compound	theory	remark	BDE(0 K) [eV]
splitting of a free CHBrI molecule into neutral CBrI and H fragments	PBE0-D3(BJ)//ωB97X-D3(BJ)	not checked against measurements	3.89